Computed values

compound, space group, system, theory, isotropic ¹³C hyperfine coupling a [MHz], axial ¹³C hyperfine coupling b (A∥ = a + 2b) [MHz], net spin on the atom (in its Voronoi cell) [electrons]
4H-SiC, -, "vacant C site complexed with a vanadium atom occupying a Si lattice site, 4H polytype, charge +1, spin 1, on the hexagonal site of C and the hexagonal site of Si, about C3v symmetry, nucleus: C with 3 Si at 1.86 to 1.89 Å and 1 V at 2.01 Å, 2.01 Å from the atom with the most spin, mean of 3 alike", DD-PBE0 on HSE06 geometries, -12.9, 0.23, -0.022
C, Fd-3m, "substitutional Ti impurity (TiC), charge +1, spin 1/2, about C1 symmetry, nucleus: C with 4 C at 1.52 to 1.55 Å, 3.86 Å from the atom with the most spin, the lower in isotropic coupling's size of 2 such", PBEsol on HSE06 geometries, 7.76, 2.90, 0.021